We ran PBE+D3(BJ) on α-HgI2 (P42/nmc) (+2.4% biaxial strain in the (001) plane) and found that its strain along the (001) plane normal is -3.501 %.